Task: estimate the r²SCAN result for triclinic K2Li2SiO4 (space group P-1, triclinic).
Answer: ΔEf -2.42 eV atom⁻¹